DFT results

[HSE06 hybrid DFT] FeBa3Sb2O6 (10-10) surface (P-3m1), 15.0 Å thick layer (remark: not the ground state): max. atomic spin moment ms = 3.920 μ_B
[r2SCAN meta-GGA] NiSiO3 (C2/c), neutral vacancy on the nickel sublattice (4-fold site), supercell size: 40 atoms: max. atomic spin moment ms = 1.937 μ_B